At the DFT-PBEsol level, LaNi₂S₄ in #88 (antiferromagnetic order between adjacent (110) planes) (remark: doubtful) shows a net spin moment of 0.1 μB/atom.